TiAs2Te6 (space group C2/m) was studied in r2SCAN+rVV10, where its optical absorption per unit volume of a small spherical particle in water between 400 and 700 nm equals 12 μm²/μm³ and its optical absorption per unit volume of a small spherical particle in water between 700 and 1350 nm equals 5.1 μm²/μm³.

C12H18N8O6 (space group P-1) was studied in r2SCAN+rVV10, where its B0 equals 17 GPa.

Within DFT (r2SCAN), the Mg-Cu-Ag compound Mg5Cu4Ag (space group P4/mmm) is found to have a formation energy per atom of -0.1 eV per atom.

Within DFT (r2SCAN), the Cr-Au compound CrAu7 (space group Fm-3m) is found to have a B0 of 146 GPa.

Within r2SCAN+U, Cr8O21 (space group P-1) is found to have a valence-band separation Ev1 − Ev2 within the VBM spin channel of 0.01 eV.

Within r2SCAN+rVV10, C15H13NO4 (space group P-1) is found to have an energy separation between the two highest valence bands of 0.01 eV.

FeTaMoO6 (iron tantalum molybdenum oxide) (space group P42nm) was studied in r2SCAN+U, where its pressure derivative of the band gap equals -14.4 meV/GPa, its calculated bandgap volume deformation potential αV equals 2.93 eV, its calculated change in the smallest direct energy gap per unit volumetric strain equals 2.92 eV, its normalized volume derivative of the magnetic moment, (V/M)(dM/dV) equals 0.20 and its bulk modulus under hydrostatic loading equals 204 GPa.

Within r2SCAN+rVV10 shifted to the HSE06 gap, AsSe2 (space group P21) is found to have a refractive index nb at 589 nm of 3.72, a refractive index at 589 nm at 48° to the c axis of 3.95 and a 589 nm refractive index along an indicatrix axis inclined at 32° to a of 4.00.

Within DFT (r2SCAN), the Ni-Rh-Al compound NiRhAl2 (space group P4/mmm) is found to have an average volume per atom of 13 Å³ per atom.

bromide of Millon's base (Hg2NBr) was studied in r2SCAN+rVV10, where its shortest Hg–N distance equals 2.03 Å and its shortest Hg–Br distance equals 3.32 Å.

Within DFT (r2SCAN), K3Mg2ZnF9 (space group P-3m1) is found to have an energy above hull (E_hull) of 1 meV atom⁻¹, a cohesive energy (E_coh) of 4.35 eV per atom and a theoretical density of 3.47 g cm⁻³.

Within r2SCAN+SOC, C18H15BrNO3P (space group P-1) is found to have a valence-band spin splitting Δv of 0.00 meV, a linear-in-k valence-band spin-splitting parameter of 0.00 eV Å, a SOC-induced conduction-band spin splitting of 0.00 meV and a spin-splitting coefficient αCB of 0.00 eV Å.